With r²SCAN+rVV10 on rev-vdW-DF2 geometries, we obtain for an ordered monolayer of the sulfonic acid C12H26O3S (R-SO3H → RSO3* + H*, R = dodecyl, H* on a surface anion) on pristine (010) surface of β-Ga₂O₃ (coverage 2.91 molecules nm⁻², 2 per surface cell) (remark: not checked against measurements; the uncoated surface has a lower, rebuilt form) an energy of reaction per attached molecule starting from the unfunctionalised substrate and the gas (negative if downhill) of -4.13 eV.